DFT results

* Ag2Ba2Te3 in No. 12: r²SCAN+rVV10 computed least direct gap 1.66 eV, computed band gap with spin-orbit coupling 1.37 eV
* Ba20PtRu11O48 in Pm: r2SCAN formation energy -2.21 eV/atom
* WLa3C3 in No. 63: r2SCAN mean interband ε2 from 800 to 2500 nm 12
* Ga9Pd2Ca3 in No. 71: r2SCAN colour CIELAB (L*) 82, colour CIELAB (a*) 1, colour CIELAB (b*) 3, colour CIELAB (C*) 3
* MgNiCo3O8 in R-3m: r²SCAN+U mean Bader basin volume (Mg) 4.8 Å³, mean Bader basin volume (Ni) 8.5 Å³, mean Bader basin volume (Co) 6.8 Å³, mean Bader basin volume (O) 12.9 Å³
* Co13Fe2 in No. 2: r2SCAN bulk modulus 205 GPa
* VLi4N3 in No. 73: r2SCAN mean Bader charge (Li) 0.86 e, mean Bader charge (V) 1.92 e, mean Bader charge (N) -1.79 e
* NdLaRb2S4 in No. 10: r²SCAN+rVV10 (remark: 4f levels left out) energy above hull 1 meV/atom, density 4.07 g/cm³
* ScTi3Ga3 in P63/m: r2SCAN reflectance (450 nm) 55 %, reflectance (550 nm) 52 %, reflectance (633 nm) 53 %, reflectance (650 nm) 53 %
* CrY2N3 in No. 71: r2SCAN volume 12.9 Å³/atom
* CsPuSbO6 in Imma: r2SCAN sizes of spin moments (with spin-orbit coupling, Pu) 1.82 μB
* Fe2MnGa in F-43m: r²SCAN + spin-orbit coupling orbital moments (spins along a, Mn) 0.008 μB
* Ti6RhIr in Cmmm: r2SCAN formation energy -0.51 eV/atom
* ordered In0.5Al0.5S in No. 12: r²SCAN+rVV10 mean electron effective mass 0.59 m_e
* ErPS4 in No. 142: r2SCAN (remark: 4f levels left out) energy above hull 11 meV/atom, density 4.02 g/cm³
* RuCaSb2 in No. 129: r2SCAN electrons per atom (filled shells, Ru 4d) 7.7, band centre from the Fermi level (filled shells, Ru 4d) -1.97 eV, electrons per atom (filled shells, Sb 5s) 1.7, band centre from the Fermi level (filled shells, Sb 5s) -9.35 eV, electrons per atom (filled shells, Sb 5p) 3.6, band centre from the Fermi level (filled shells, Sb 5p) -2.92 eV
* Ba2NpSbS6 in P4/mmm: r²SCAN+rVV10 states at Fermi level with spin-orbit coupling 0.33 per eV per atom
* WY3B7 in No. 63: r2SCAN bulk modulus 178 GPa
* ThCsBS4 in No. 11: r²SCAN+rVV10 mean electron effective mass 2.60 m_e
* AlIn4Mg3Ba2 in No. 115: r2SCAN volume 28.7 Å³/atom
* GeV4Se4S4 in No. 216: r2SCAN magnetisation 0.33 T, spin polarisation at Fermi level 69 %
* AlZn2Mg3 in No. 227: r2SCAN absorption of a small sphere in water (400 to 700 nm) 6.8 μm²/μm³, absorption of a small sphere in water (700 to 1350 nm) 2.0 μm²/μm³
* Sn3ZnBa in No. 107: r2SCAN permittivity at 633 nm (ε1) 4.4, permittivity at 633 nm (ε2) 23
* La3LiSiS7 in No. 173: r2SCAN electron density of states mass 1.7 m_e, effective density of conduction states at 300 K 5.4e+19 per cm³, distance to the next conduction band 0.44 eV, hole mass 0.84 m_e, hole density of states mass 1.2 m_e, effective density of valence states at 300 K 3.1e+19 per cm³